Computed values

compound & functional & remark & hole barrier [eV] \\
\hline
largely disordered PdZr on a HfSiO$_4$ substrate, interfacial oxygen 7 nm⁻² & r2SCAN with HSE06 band edges & a learned potential made the glass; doubtful & 4.831 \\
Ga$_2$Si$_2$O$_7$–GaN interface & r2SCAN with hybrid band edges & a learned potential made the glass & 1.463 \\
La$_{0.6}$Ca$_{0.4}$O$_{1.3}$–GaN interface & r2SCAN with hybrid band edges & a learned potential made the glass & 0.214 \\
ML PbI$_2$/Mg(0001) & r2SCAN+rVV10 with HSE06 band edges & this method failed a lab check: a barrier's change between two contacts, against spectra & 2.864 \\